Simulation summary

Q: What does r²SCAN+D3(BJ) give for trigonal W3MoS3Se5 [P3m1] (under an applied pressure of 4.5 GPa)?
A: The volumetric strain is -6.937 %.

Task: estimate the r²SCAN result for trigonal ZnHfN2 [P3m1] (under an applied pressure of 10 GPa).
Answer: volumetric strain -4.351 %

Task: estimate the r²SCAN result for tetragonal Ti4Fe [I4/m] (under an applied pressure of 12 GPa).
Answer: volumetric strain -7.425 %

Task: estimate the PBEsol result for rhombohedral RbYIn2F6 [R3] (under an applied pressure of 1.5 GPa).
Answer: volumetric strain -10.57 %

Q: What does HSE06+D3 give for Sb2S2Se [R-3m] (at 2 GPa)?
A: The volumetric strain is -5.718 %.

Task: estimate the r²SCAN result for tetragonal Fr2WOCl5 [I4mm] (under an applied pressure of 2 GPa).
Answer: volumetric strain -11.22 %

Task: estimate the r²SCAN result for BaZnO2 [Cmcm] (at 10 GPa).
Answer: volumetric strain -7.941 %

Q: What does r²SCAN give for PdNi2Sn4 [R-3m] (at 4 GPa)?
A: The volumetric strain is -3.280 %.

Q: What does PBEsol give for trigonal GaAlN2 [P3m1] (under an applied pressure of 9 GPa)?
A: The volumetric strain is -4.126 %.

Task: estimate the r²SCAN result for rhombohedral In7PAs6 [R3m] (under an applied pressure of 4 GPa).
Answer: volumetric strain -5.739 %

Q: What does r²SCAN give for Mg2SeTe [P3m1] (at 1.5 GPa)?
A: The volumetric strain is -3.237 %.

Task: estimate the r²SCAN result for tetragonal Bi2O2Se [I4/mmm] (under an applied pressure of 2.5 GPa).
Answer: volumetric strain -2.710 %